## ordered Ge₀.₁₂₅Si₀.₈₇₅O₂ (P3₁21, No. 152)
DD-RSH-CAM with spin-orbit coupling results
calculated electronic band gap: 10.38 eV

## BaSn₂P₂ (R-3m, No. 166)
HSE06 results
formation energy from the elements: -0.54 eV per atom

## ordered Cd₀.₅Zn₀.₅Te (I-42d, No. 122)
r2SCAN+rVV10 with independent particles and HSE06's gap, where absorption reaches 1 per μm results
photon energy at α = 1 × 10⁴ cm⁻¹: 1.93 eV

## ordered Sn₀.₅Ge₀.₅S₂ (P2/m, No. 10)
vdW-DF3-opt2 results
volumetric mass density: 4.16 g/cm3
signed distance to the hull of all other phases (positive above): 62 meV atom⁻¹

## BaGe2O5 (Cmce)
HSE06 results
V/N: 12.3 Å^3/atom

## Sc₅SiSe₄ (I4/m, No. 87), wavelength: 633, thickness: 10
PBEsol, from the optical spectrum results
ħω_p (Drude): 4.34 eV

## CdIn₂SnAs₄ (I-42m, No. 121)
r2SCAN results
V/N: 28.4 Å^3/atom

## Al₄SiO₈ (C2/m, No. 12)
r2SCAN+rVV10 results
shear modulus: 120 GPa
Young's modulus E: 301 GPa

## ordered In₀.₅Al₀.₅Se (I4/mcm, No. 140)
r2SCAN results
shear modulus: 24 GPa
Young's modulus E: 59 GPa

## Ba₅Bi₃O₁₁(100) slab (Amm2, No. 38)
r2SCAN+rVV10 results
remark: perhaps lowered by a distortion
specific surface energy: 0.57 J/m^2

## SrAg2 (Imma)
phonons alone in r2SCAN, at 300 K results
r2SCAN electron mean free path at 300 K, including any spin-orbit correction: 19.2 nm
r2SCAN electron-phonon resistivity at 300 K, SOC-corrected where applicable: 10.17 μΩ cm

## ordered Mg₀.₇₅Cd₀.₂₅Fe₂(01-18) slab (R3m, No. 160)
r2SCAN results
specific surface energy: 1.64 J/m^2

## Lu₂PdSi₃ (Pmm2, No. 25)
r2SCAN results
formation energy from the elements: -0.81 eV per atom

## La4BiTe7 (P-42m)
r2SCAN+rVV10 results
formation energy from the elements: -1.59 eV per atom

## lautite (CuAsS) (Pnma, No. 62)
r2SCAN+rVV10 results
width of the photon-energy range with indefinite permittivity: 0.00 eV
chroma C*: 3
CIELAB L*: 68
a* (CIE 1976 L*a*b*): -3
color coordinate b*: -1
solar absorptance of a flat surface: 63 %

## MgZr₄N₅ (I4/m, No. 87)
r2SCAN results
shear modulus: 168 GPa
Young's modulus E: 409 GPa